A neutral zirconium-site vacancy (site 2 of 2) in HfZr2PtTe8 (space group No. 156) (36 atoms per supercell, pure elements as reference) was studied in SOGGA (remark: doubtful: it includes the strain energy of another functional's geometry), where its E_form equals 4.8 eV. Within r2SCAN, a neutral Ti vacancy (site 1 of 2) in Ti6GaSi (space group P-6m2) (24-atom cell, from the pure elements) is found to have an E_form of 1.8 eV.